Compound & Case & Method & Remark & Quadrupole coupling eQVzz/h of ²⁵Mg [MHz] & Net spin on the atom (in its Voronoi cell) [electrons] \\
\hline
magnesium oxide (MgO) & Ge incorporated on the Mg sublattice, charge +1, spin 1/2, about Oh symmetry, nucleus: Mg with 6 O at 2.07 to 2.13 Å, 3.01 Å from the atom with the most spin, mean of 12 alike & DD-PBE0 on HSE06 geometries & this charge is never the stable one & -1.21 & -0.001 \\